When the (011) surface plane of TaBeLiO4 [#62] is calculated with r2SCAN, the surface formation energy is 1.00 J m⁻².
When the (11-21) surface plane of Cu4Hf3Si2 [#189] is calculated with r2SCAN, the surface formation energy is 2.06 J m⁻².
When the (111) surface plane of CrCdTe2 [#122] is calculated with r2SCAN, the surface formation energy is 0.34 J m⁻².
When the (210) surface plane of Zn9Rb4Sb14 [#195] is calculated with r2SCAN, the surface formation energy is 0.34 J m⁻².
We ran r2SCAN on the (100) surface plane of Pt2PdTa [#11] and found that its surface formation energy is 2.04 J m⁻².
We ran r2SCAN on the (102) surface plane of PtCa3P2 [#62] and found that its surface formation energy is 0.86 J m⁻².
When the (203) surface plane of AlKSb4 [#62] is calculated with r2SCAN+rVV10 (remark: may be polar), the surface formation energy is 0.58 J m⁻².
When the (22-1) surface plane of WHg2O4 [#15] is calculated with r2SCAN+U, the surface formation energy is 0.31 J m⁻².
We ran r2SCAN on the (110) surface plane of Ga11Sr4Ge12 [#223] and found that its surface formation energy is 0.72 J m⁻².
We ran r2SCAN on the (0001) surface plane of TiCa2GeO6 [#146] and found that its surface formation energy is 0.98 J m⁻².
When the (100) surface of BaSiO3 [C2/c] is calculated with r2SCAN, the surface formation energy is 0.70 J m⁻².
When the (010) surface plane of Zn3CdMg2Sr3Sb6 [#8] is calculated with r2SCAN, the surface formation energy is 0.54 J m⁻².
We ran r2SCAN on the (102) surface of AlSF [I-4m2] and found that its surface formation energy is 0.63 J m⁻².
We ran r2SCAN+rVV10 on the (110) surface of TiOS [I4/m] and found that its surface formation energy is 0.64 J m⁻².
We ran r2SCAN+rVV10 on the (011) surface plane of Cu3Na2Se3 [#63] and found that its surface formation energy is 0.37 J m⁻².
When the (11-20) surface plane of GeBrCl [#160] is calculated with r2SCAN, the surface formation energy is 0.02 J m⁻².
When the (010) surface plane of YGd2H3O3 [#44] is calculated with r2SCAN, the surface formation energy is 1.01 J m⁻².
When the (10-11) surface of Al2Sn3F12 [R3c] is calculated with r2SCAN, the surface formation energy is 0.09 J m⁻².
We ran r2SCAN on the (132) surface of Zn2GaSbSe2 [Imm2] and found that its surface formation energy is 0.43 J m⁻².
When the (31-1) surface plane of Nb2HfO7 [#15] is calculated with r2SCAN, the surface formation energy is 1.05 J m⁻².
We ran r2SCAN on the (151) surface of ZrSi2 [Cmcm] and found that its surface formation energy is 1.65 J m⁻².
When the (101) surface plane of Mg2LaLi [#131] is calculated with r2SCAN, the surface formation energy is 0.90 J m⁻².
We ran r2SCAN on the (311) surface of WMo2Re [Fm-3m] and found that its surface formation energy is 3.42 J m⁻².
We ran r2SCAN on the (10-12) surface plane of Os2CaO6 [#162] and found that its surface formation energy is 0.94 J m⁻².
We ran r2SCAN on the (221) surface plane of SnPd2Li [#225] and found that its surface formation energy is 1.02 J m⁻².
We ran r2SCAN+rVV10 on the (213) surface plane of Al5Sc2Li [#139] and found that its surface formation energy is 1.68 J m⁻².
When the (112) surface of TaNbZn4Ga2 [P4/mmm] is calculated with r2SCAN, the surface formation energy is 1.70 J m⁻².
When the (0001) surface plane of Ra2SiO4 [#164] is calculated with r2SCAN (remark: perhaps lowered by a distortion), the surface formation energy is 0.63 J m⁻².
We ran r2SCAN on the (011) surface plane of AgGeSbS3 [#14] and found that its surface formation energy is 0.21 J m⁻².
When the (111) surface plane of MoRb2O4 [#227] is calculated with r2SCAN, the surface formation energy is 0.35 J m⁻².
When the (012) surface plane of Sn2TlBr5 [#33] is calculated with r2SCAN+rVV10, the surface formation energy is 0.25 J m⁻².
When the (101) surface plane of Ga2ZnTe4 [#121] is calculated with r2SCAN, the surface formation energy is 0.39 J m⁻².